Computed values

GLLB-SC gives Ti2ZrBa3O9 (Pmm2) (at 8 gigapascals) (remark: doubtful) an orientationally averaged effective hole mass (harmonic average) of 1.459 m0. DFT (PBE) predicts that MgSnSeTe (P3m1) (in the unit cell of PbMgSeTe) has an orientationally averaged effective hole mass (harmonic average) of 0.457 m0. DFT (PBE) predicts that elpasolite InKCs2F6 (Fm-3m) (under +4.5% shear between [110] and [001]) (remark: doubtful) has an orientationally averaged effective hole mass (harmonic average) of 6.819 m0. SCAN predicts that cubic PbCsCl3 has an orientationally averaged effective hole mass (harmonic average) of 0.197 m0. DFT (PBE) predicts that GeHfO3 (Pm-3m) (at 3 GPa) (remark: doubtful) has an orientationally averaged effective hole mass (harmonic average) of 1.557 m0. DFT (PBEsol) predicts that ordered InGa0.5Al0.5S3 (R3) (remark: doubtful) has an orientationally averaged effective hole mass (harmonic average) of 0.657 m0. DFT (PBEsol) predicts that ZnSnMg2O4 (I4mm) (at 6 gigapascals) (remark: doubtful) has an orientationally averaged effective hole mass (harmonic average) of 1.431 m0. r2SCAN meta-GGA gives wurtz-stannite Cu2MgSiSe4 (uniaxial [100] strain of -3%) an orientationally averaged effective hole mass (harmonic average) of 0.542 m0, an E(ε) − E(0) of 4.589 meV atom⁻¹ and a uniaxial stress (+ tensile, − compressive) of -2.174 GPa. DFT (PBEsol) gives a 2D slab of ordered AlSe0.5S0.5 (+2% in-plane biaxial strain) an orientationally averaged effective hole mass (harmonic average) of 2.496 m0. DFT (PBE) predicts that orthorhombic ZnGeN2 (Pna21) ((001)-plane biaxial strain: +3%) has an orientationally averaged effective hole mass (harmonic average) of 0.381 m0. DFT (PBE) predicts that ordered Mg0.2Zn0.8O (R3m) ((0001)-plane biaxial strain: +4.5%) has an orientationally averaged effective hole mass (harmonic average) of 0.602 m0, an E(ε) − E(0) of 34.82 meV atom⁻¹ and a mean in-plane stress σ_∥ (positive = tensile) of 9.725 GPa. DFT-LDA gives PtPdBr4 (Pc) (remark: doubtful) an orientationally averaged effective hole mass (harmonic average) of 0.342 m0. DFT-LDA gives ordered YSc1.5In0.5N3 (Cm) an orientationally averaged effective hole mass (harmonic average) of 0.390 m0. r2SCAN+rVV10 gives Ge2Sc2Se5 (P-3m1) an orientationally averaged effective hole mass (harmonic average) of 0.470 m0. GLLB-SC predicts that Ba2S3 (I41md) has an orientationally averaged effective hole mass (harmonic average) of 1.316 m0. r2SCAN+D3(BJ)-ATM predicts that InAl2Sb3 (P1) (+3% uniaxial strain along [001]) has an orientationally averaged effective hole mass (harmonic average) of 0.148 m0, an E(ε) − E(0) of 6.481 meV atom⁻¹ and a uniaxial stress (+ tensile, − compressive) of 2.269 GPa.